| compound | space group | system | theory | result |
|---|---|---|---|---|
| orthorhombic Pt5V3 | Amm2, #38 | - | PBEsol+DMFT | maximum PM-phase persistent d-shell moment 0.673 Bohr magnetons; maximum equal-time d-shell moment 2.020 Bohr magnetons; quasiparticle mass enhancement 1.440 |
| orthorhombic RuTa5 | Cmmm, #65 | +1.5% uniaxial strain along [100] | PBEsol+DMFT | maximum PM-phase persistent d-shell moment 0.054 Bohr magnetons; maximum equal-time d-shell moment 1.514 Bohr magnetons; quasiparticle mass enhancement 1.013 |
| Sr2MnO2Cl2 | I4/mmm | - | PBEsol+DMFT | maximum PM-phase persistent d-shell moment 4.790 Bohr magnetons; maximum equal-time d-shell moment 4.811 Bohr magnetons |
| cubic AsNiZn | F-43m, #216 | - | PBEsol+DMFT | maximum PM-phase persistent d-shell moment 0.049 Bohr magnetons; maximum equal-time d-shell moment 0.946 Bohr magnetons; quasiparticle mass enhancement 1.160 |
| orthorhombic GaMo | Cmcm, #63 | - | PBEsol+DMFT | maximum PM-phase persistent d-shell moment 0.169 Bohr magnetons; maximum equal-time d-shell moment 1.788 Bohr magnetons; quasiparticle mass enhancement 1.171 |
| A15 Mo3Sn | Pm-3n | +1.6% biaxial strain in the (110) plane, other dimensions held | PBEsol+DMFT | maximum PM-phase persistent d-shell moment 0.081 Bohr magnetons; maximum equal-time d-shell moment 1.777 Bohr magnetons; quasiparticle mass enhancement 1.127 |
| tetragonal HfPdTiZr | P4mm, #99 | - | PBEsol+DMFT | maximum PM-phase persistent d-shell moment 0.196 Bohr magnetons; maximum equal-time d-shell moment 1.668 Bohr magnetons; quasiparticle mass enhancement 1.100 |
| wurtzite-derived MoN4Zn3 | - | -3% biaxial strain in the (001) plane | PBEsol+DMFT | maximum PM-phase persistent d-shell moment 0.039 Bohr magnetons; maximum equal-time d-shell moment 1.652 Bohr magnetons |
| orthorhombic PdV5 | Cmmm, #65 | - | PBEsol+DMFT | maximum PM-phase persistent d-shell moment 0.358 Bohr magnetons; maximum equal-time d-shell moment 1.989 Bohr magnetons; quasiparticle mass enhancement 1.307 |
| CoPtCu10 | C2/m | - | PBEsol+DMFT | maximum PM-phase persistent d-shell moment 1.486 Bohr magnetons; maximum equal-time d-shell moment 1.770 Bohr magnetons; quasiparticle mass enhancement 4.023 |
| tetragonal BaNi2P2 | I4/mmm, #139 | - | PBEsol+DMFT | maximum PM-phase persistent d-shell moment 0.058 Bohr magnetons; maximum equal-time d-shell moment 1.010 Bohr magnetons; quasiparticle mass enhancement 1.182 |
| monoclinic In3N4Ti | Pm, #6 | - | PBEsol+DMFT | maximum PM-phase persistent d-shell moment 0.170 Bohr magnetons; maximum equal-time d-shell moment 1.316 Bohr magnetons; quasiparticle mass enhancement 1.150 |
| rhombohedral Al3CoTi2 | R-3m, #166 | - | PBEsol+DMFT | maximum PM-phase persistent d-shell moment 0.313 Bohr magnetons; maximum equal-time d-shell moment 1.659 Bohr magnetons; quasiparticle mass enhancement 1.314 |
| trigonal C4SiTi2V | P3m1, #156 | - | PBEsol+DMFT | maximum PM-phase persistent d-shell moment 0.144 Bohr magnetons; maximum equal-time d-shell moment 1.657 Bohr magnetons; quasiparticle mass enhancement 1.115 |
| SnMo2S5Se | Cm | - | PBEsol+DMFT | maximum PM-phase persistent d-shell moment 0.000 Bohr magnetons; maximum equal-time d-shell moment 1.722 Bohr magnetons |
| MgHfNi4 | F-43m | - | PBEsol+DMFT | maximum PM-phase persistent d-shell moment 0.064 Bohr magnetons; maximum equal-time d-shell moment 1.004 Bohr magnetons; quasiparticle mass enhancement 1.355 |
| Co2Al2SiGe | Imma | - | PBEsol+DMFT | maximum PM-phase persistent d-shell moment 0.247 Bohr magnetons; maximum equal-time d-shell moment 1.339 Bohr magnetons; quasiparticle mass enhancement 1.411 |
| tetragonal AgCoV4 | P4/mmm, #123 | on the lattice of Ti4CoAg | PBEsol+DMFT | maximum PM-phase persistent d-shell moment 1.223 Bohr magnetons; maximum equal-time d-shell moment 2.304 Bohr magnetons; quasiparticle mass enhancement 2.050 |
| SrBaTi2N4 | P4mm | - | PBEsol+DMFT | maximum PM-phase persistent d-shell moment 0.000 Bohr magnetons; maximum equal-time d-shell moment 1.385 Bohr magnetons |
| monoclinic CoSiTl | P21/m, #11 | - | PBEsol+DMFT | maximum PM-phase persistent d-shell moment 0.130 Bohr magnetons; maximum equal-time d-shell moment 1.348 Bohr magnetons; quasiparticle mass enhancement 1.237 |
| tetragonal Al2NiPt | P4/mmm, #123 | - | PBEsol+DMFT | maximum PM-phase persistent d-shell moment 0.046 Bohr magnetons; maximum equal-time d-shell moment 0.928 Bohr magnetons; quasiparticle mass enhancement 1.076 |
| orthorhombic As3Li2Ni4P | Amm2, #38 | - | PBEsol+DMFT | maximum PM-phase persistent d-shell moment 0.064 Bohr magnetons; maximum equal-time d-shell moment 0.988 Bohr magnetons; quasiparticle mass enhancement 1.258 |
| Co10TiAl | Imm2 | - | PBEsol+DMFT | maximum PM-phase persistent d-shell moment 0.594 Bohr magnetons; maximum equal-time d-shell moment 1.616 Bohr magnetons; quasiparticle mass enhancement 1.914 |
| orthorhombic MoSi2Ti | Pmn21, #31 | - | PBEsol+DMFT | maximum PM-phase persistent d-shell moment 0.151 Bohr magnetons; maximum equal-time d-shell moment 1.716 Bohr magnetons; quasiparticle mass enhancement 1.149 |
| orthorhombic CoMnNiPt | Pmmm, #47 | - | PBEsol+DMFT | maximum PM-phase persistent d-shell moment 3.700 Bohr magnetons; maximum equal-time d-shell moment 3.839 Bohr magnetons |
| NbInSn | Cmcm | - | PBEsol+DMFT | maximum PM-phase persistent d-shell moment 0.145 Bohr magnetons; maximum equal-time d-shell moment 1.773 Bohr magnetons; quasiparticle mass enhancement 1.134 |
| tetragonal Ni4Pt | I4/m, #87 | -4.5% uniaxial strain along [110], other dimensions held | PBEsol+DMFT | maximum PM-phase persistent d-shell moment 0.300 Bohr magnetons; maximum equal-time d-shell moment 1.045 Bohr magnetons; quasiparticle mass enhancement 1.928 |
| cubic CuBC4N4 (copper(I) tetracyanoborate) | P-43m, #215 | - | PBEsol+DMFT | maximum PM-phase persistent d-shell moment 0.003 Bohr magnetons; maximum equal-time d-shell moment 0.348 Bohr magnetons |
| paramontroseite VO2 | Pnma | -2.4% biaxial strain in the (010) plane | PBEsol+DMFT | maximum PM-phase persistent d-shell moment 0.692 Bohr magnetons; maximum equal-time d-shell moment 1.585 Bohr magnetons; quasiparticle mass enhancement 2.080 |
| rhombohedral CdCu2MgO4 | R3m, #160 | - | PBEsol+DMFT | maximum PM-phase persistent d-shell moment 0.942 Bohr magnetons; maximum equal-time d-shell moment 0.976 Bohr magnetons |
| Cr3Si-type trimolybdenum silicide | - | - | PBEsol+DMFT | maximum PM-phase persistent d-shell moment 0.053 Bohr magnetons; maximum equal-time d-shell moment 1.740 Bohr magnetons; quasiparticle mass enhancement 1.093 |
| tetragonal Ni3P4Y2 | P-4m2, #115 | - | PBEsol+DMFT | maximum PM-phase persistent d-shell moment 0.041 Bohr magnetons; maximum equal-time d-shell moment 0.976 Bohr magnetons; quasiparticle mass enhancement 1.129 |